crystal; theory; remark; C-I bond length within the adsorbate [Å]
CH₂ICHO/Ru(0001); rev-vdW-DF2; some starts fell apart, so it may be short-lived; 2.31